First-principles data

cubic Cu3Ti4O12 (No. 204) (at the lattice parameters of Cu3Sn4O12) was studied in r2SCAN+rVV10, where its electronic density of states near the Fermi level (within about 0.4 eV) equals 0.329 states/eV per atom.
trigonal Li6CdIn5 (No. 156) (biaxially strained by -2.4% in the (0001) plane) was studied in rSCAN (remark: doubtful), where its electronic density of states near the Fermi level (within about 0.4 eV) equals 0.127 states/eV per atom.
Hf3ZrNb2N6 (P3m1) was studied in LAK, where its electronic density of states near the Fermi level (within about 0.4 eV) equals 0.365 states/eV per atom.
trigonal NbW2MoS8 (No. 156) was studied in DFT-r2SCAN, where its electronic density of states near the Fermi level (within about 0.4 eV) equals 0.195 states/eV per atom.
RbC8 (Fddd) (+2.4% uniaxial strain along [010], other dimensions held) was studied in revPBE+D3(BJ) (remark: doubtful), where its electronic density of states near the Fermi level (within about 0.4 eV) equals 0.187 states/eV per atom.
Within DFT-PBEsol, monoclinic Pt3Pd5Si8 (No. 6) (strained +1.2% in shear between [001] and [010]) is found to have an electronic density of states near the Fermi level (within about 0.4 eV) of 0.253 states/eV per atom, an energy relative to the unstrained structure of 0.575 meV atom⁻¹ and a shear stress of 1.054 GPa.
Co4NiSi10 (Immm) was studied in LAK, where its electronic density of states near the Fermi level (within about 0.4 eV) equals 0.261 states/eV per atom.
Within DFT-PBE, orthorhombic InAuO (No. 67) is found to have an electronic density of states near the Fermi level (within about 0.4 eV) of 0.115 states/eV per atom.
monoclinic RuRhAl2 (No. 6) was studied in DFT (LDA), where its electronic density of states near the Fermi level (within about 0.4 eV) equals 0.348 states/eV per atom.
Within optB88-vdW, Nb2WMoS8 (Pmm2) (-2% biaxial strain in the (010) plane) is found to have an electronic density of states near the Fermi level (within about 0.4 eV) of 0.447 states/eV per atom.
Within PW91, monoclinic Ta3Co8Al (No. 12) is found to have an electronic density of states near the Fermi level (within about 0.4 eV) of 0.691 states/eV per atom.
TaMo3S8 (P-6m2) (+1.5% biaxial strain in the (0001) plane) was studied in DFT (LDA), where its electronic density of states near the Fermi level (within about 0.4 eV) equals 0.179 states/eV per atom.
Within DFT-PBEsol, orthorhombic Sr3Ir2O7 (No. 68) (uniaxially strained by +2% along [100]) (remark: doubtful) is found to have an electronic density of states near the Fermi level (within about 0.4 eV) of 0.512 states/eV per atom.
tetragonal ordered In1.5Ga0.5NAs (No. 115) (biaxially strained by -2% in the (100) plane) was studied in PBE+D3, where its electronic density of states near the Fermi level (within about 0.4 eV) equals 0.153 states/eV per atom.
Within GFN1-xTB (tight binding), an ultrathin sheet of NbS2 is found to have an electronic density of states near the Fermi level (within about 0.4 eV) of 0.910 states/eV per atom.
monoclinic Co2Ni3Si10 (No. 12) was studied in DFT (LDA), where its electronic density of states near the Fermi level (within about 0.4 eV) equals 0.188 states/eV per atom.
Within DFT-PBE, cubic CsMoF3 (No. 221) (remark: doubtful) is found to have an electronic density of states near the Fermi level (within about 0.4 eV) of 0.900 states/eV per atom.
Within DFT-PBE, Cu3Au-type ZnPt3 is found to have an electronic density of states near the Fermi level (within about 0.4 eV) of 0.758 states/eV per atom.
Within DFT-r2SCAN, monoclinic TiNbN2 (No. 12) is found to have an electronic density of states near the Fermi level (within about 0.4 eV) of 0.405 states/eV per atom.
Within DFT-PBEsol, cubic SrFeO3 (nonmagnetic calculation) (remark: doubtful) is found to have an electronic density of states near the Fermi level (within about 0.4 eV) of 1.200 states/eV per atom.
Within DFT (LDA), trigonal ordered W0.25Mo0.75N (No. 156) (P3m1 ordered phase, 12% dissimilar pairs) is found to have an electronic density of states near the Fermi level (within about 0.4 eV) of 0.390 states/eV per atom and a ΔE relative to the P-3m1 configuration of -18.40 meV atom⁻¹.
hexagonal NbVMo2S8 (No. 187) was studied in rVV10, where its electronic density of states near the Fermi level (within about 0.4 eV) equals 0.319 states/eV per atom, its spin polarisation in the vicinity of the Fermi level equals -17.49 % and its maximum site-projected spin moment equals 0.822 Bohr magnetons.
Within PBE+D3, monoclinic ordered Ge0.5Si4.5C (No. 6) ([100] axis strained by +2%, remaining dimensions unchanged) is found to have an electronic density of states near the Fermi level (within about 0.4 eV) of 0.092 states/eV per atom.
Within PBE+D3(BJ), NbMo3S8 (P-6m2) (-3% biaxial strain in the (0001) plane) is found to have an electronic density of states near the Fermi level (within about 0.4 eV) of 0.196 states/eV per atom, an energy relative to the unstrained structure of 29.78 meV atom⁻¹ and a mean biaxial stress (tension positive) of -9.189 GPa.